DFT (r2SCAN) gives the (010) face of Ag-Zn-Ga compound Ag<sub>7</sub>Zn<sub>2</sub>Ga<sub>2</sub> [Imm2] (11.7 Å thick layer) a surface energy γ of 0.9 J/m2.
PET-OMAD-S (machine-learned potential) gives the (11-20) face of Sc-Au-Ga compound Sc<sub>2</sub>AuGa<sub>3</sub> [P3m1] (6.5 Å thick layer) a surface energy γ of 1.4 J/m2.
DFT (r2SCAN) predicts that the (11-20) face of yttrium copper sulfide (YCuS<sub>2</sub>) [P3m1] (5.8 Å thick layer) has a surface energy γ of 0.8 J/m2.
DFT (PBEsol) gives the (100) surface of ScGa [Cmcm] (11.9 Å film) a surface energy γ of 1.6 J/m2.
PET-MAD-S 1.6 (machine-learned potential) gives the (001) face of Ir-Rh compound IrRh<sub>2</sub> [I4<sub>1</sub>/amd] (11.4 Å thick layer) a surface energy γ of 2.9 J/m2.
DFT (r2SCAN) gives the (010) face of hafnium platinum silicide (HfPtSi<sub>2</sub>) [Pmn2<sub>1</sub>] (5.7 Å thick layer) a surface energy γ of 1.5 J/m2.
r2SCAN+D4 predicts that the (001) face of bismuth aluminum oxide (BiAlO<sub>3</sub>) [Pcca] (14.7 Å thick layer) has a surface energy γ of 1.9 J/m2.
DFT (PBEsol) gives the (10-11) surface of BaGa2Ge2 [P-3m1] (13.4 Å film) a surface energy γ of 0.4 J/m2.
N12 gives the (11-20) surface of Co3Cu2Al2 [R3m] (3.9 Å film) (remark: doubtful: it includes the strain energy of another functional's geometry) a surface energy γ of 1.8 J/m2.
DFT (r2SCAN) predicts that the (0001) face of Pt-Sn compound Pt<sub>3</sub>Sn [P6<sub>3</sub>/mmc] (6.9 Å thick layer) has a surface energy γ of 1.2 J/m2.
HISS predicts that TaSiP(100) [P4/nmm] (6.8 Å thick layer) (remark: doubtful: it includes the strain energy of another functional's geometry) has a surface energy γ of 2.4 J/m2.
DFT (PBEsol) predicts that the (11-20) face of Ta-W-Mo compound Ta<sub>3</sub>W<sub>3</sub>Mo [R3m] (11.3 Å thick layer) has a surface energy γ of 3.1 J/m2.
hybrid DFT (HSE06) gives Sr<sub>2</sub>SnO<sub>2</sub>S<sub>2</sub>(010) [C2/m] (5.7 Å thick layer) a surface energy γ of 0.8 J/m2.
rMS-RPBEl predicts that Ca<sub>2</sub>CoTeO<sub>6</sub>(010) [P2<sub>1</sub>/c] (5.6 Å thick layer) (remark: doubtful: it includes the strain energy of another functional's geometry) has a surface energy γ of 1.0 J/m2.
PET-OMAD-S (machine-learned potential) gives the (001) surface of K2TlCl3 [Immm] (20.0 Å film) a surface energy γ of 0.3 J/m2.
DFT (LDA) predicts that the (001) face of scandium germanide (ScGe<sub>3</sub>) [Cmcm] (9.5 Å thick layer) (remark: doubtful: it includes the strain energy of another functional's geometry) has a surface energy γ of 1.3 J/m2.